First-principles data

[MS-PBEl] BiHgRbBr3Cl3 in P1, #1 (remark: doubtful): hole conductivity effective mass (directional harmonic mean) = 6.546 m₀